crystal	system	theory	remark	elastic tensor component C44 [GPa]	elastic tensor component C55 [GPa]	elastic tensor component C66 [GPa]
ZrO2 (polar orthorhombic, No. 29) doped with Al on 6.25% of cation sites and Cl on 3.12% of anion sites	σ = 0, Zr30Al2O62Cl2 SQS (one configuration), monodomain, direction 1 = longest axis, direction 3 = +P defined from the fluorite structure	PBEsol	not checked against measurements	76	58	97
polar orthorhombic (Pca21) Hf0.25Zr0.75O2 with Al on 6.25% of the cation sites and compensating vacancies on 1.56% of the O sites	stress-free, one quasi-random Zr23Hf7Al2O63 cell, single domain, axis 1 the long one and 3 along the polarization as counted from fluorite	LDA	not checked against measurements	68	53	104
polar orthorhombic HfO2 (space group Pca2_1) with 6.25% of the cations replaced by Si and 6.25% by Sn	σ = 0, Hf28Si2Sn2O64 SQS (one configuration), monodomain, direction 1 = longest axis, direction 3 = +P defined from the fluorite structure	r²SCAN	not checked against measurements; the polar phase is strongly distorted	79	19	75
polar orthorhombic ZrO2 (space group Pca2_1) with 6.25% of the cations replaced by Ba and 12.5% by Nb	σ = 0, Zr26Nb4Ba2O64 SQS (one configuration), monodomain, direction 1 = longest axis, direction 3 = +P defined from the fluorite structure	r2SCAN+rVV10	not checked against measurements	80	75	101
polar orthorhombic Hf0.5Zr0.5O2 (space group Pca2_1) with 9.38% of the cations replaced by Y and 9.38% by V	σ = 0, Hf13Zr13Y3V3O64 SQS (one configuration), monodomain, direction 1 = longest axis, direction 3 = +P defined from the fluorite structure	r²SCAN	not checked against measurements; the polar phase is strongly distorted	55	16	65
Hf0.5Zr0.5O2 (polar orthorhombic, No. 29) doped with La on 12.5% of cation sites and F on 6.25% of anion sites	σ = 0, Hf14Zr14La4O60F4 SQS (one configuration), monodomain, direction 1 = longest axis, direction 3 = +P defined from the fluorite structure	LDA	not checked against measurements	81	78	100
polar orthorhombic (Pca2_1) Hf0.5Zr0.5O2, Gd on 6.25% of cation sites, Si on 3.12% of cation sites, compensating O vacancies on 1.56% of O sites	σ = 0, Zr15Hf14Gd2SiO63 SQS (one configuration), monodomain, direction 1 = longest axis, direction 3 = +P defined from the fluorite structure	PBEsol	not checked against measurements	68	65	102
polar orthorhombic (Pca21) HfO2 with Y on 6.25% of the cation sites and compensating vacancies on 1.56% of the O sites, with the dopants filling adjacent cation planes in turn, normal to the polar phase's b axis	stress-free, Hf30Y2O63 cell, single domain, axis 1 the long one and 3 along the polarization as counted from fluorite	r²SCAN	not checked against measurements	91	80	122
polar orthorhombic (Pca21) ZrO2 with Sc on 6.25% of the cation sites and H on 3.12% of the anion sites	stress-free, one quasi-random Zr30Sc2O62H2 cell, single domain, axis 1 the long one and 3 along the polarization as counted from fluorite	HSE06	not checked against measurements	85	80	116
polar orthorhombic HfO2 (space group Pca2_1) with 3.12% of the cations replaced by La and 3.12% by V	σ = 0, Hf30LaVO64 SQS (one configuration), monodomain, direction 1 = longest axis, direction 3 = +P defined from the fluorite structure	PBEsol	not checked against measurements	82	75	114
polar orthorhombic (Pca21) Hf0.25Zr0.75O2 with Al on 12.5% of the cation sites and compensating vacancies on 3.12% of the O sites	stress-free, one quasi-random Zr21Hf7Al4O62 cell, single domain, axis 1 the long one and 3 along the polarization as counted from fluorite	LDA	not checked against measurements; a more distorted form of the stress-free polar phase is lower	76	51	92